Calculated properties

r2SCAN molecular dynamics gives the recoil ejection of Hf from the surface of rearranged form of bare monoclinic HfO2(001), then modified (added HCl: 0.9 per nm²) (kick along the outward normal to the Hf atom, which has 5 Hf-O and 1 Hf-Cl bonds to the surface and lies 1.97 Å below the highest atom, 1.06 nm² cell at 0 K, one trajectory after a recoil of 17.58 eV, the departing fragment being the kicked atoms with any ligands that hung on them, less any that have broken away) (remark: may be off, as the trajectory didn't conserve energy well) a surface-ward force on the departing fragment at 11.8 fs of 5.38 eV/Å, a surface-ward force on the departing fragment at 25.3 fs of 4.63 eV/Å, a surface-ward force on the departing fragment at 38.8 fs of 3.23 eV/Å, a surface-ward force on the departing fragment at 53.8 fs of 2.11 eV/Å, a surface-ward force on the departing fragment at 68.8 fs of 6.16 eV/Å and a surface-ward force on the departing fragment at 88.3 fs of 3.83 eV/Å.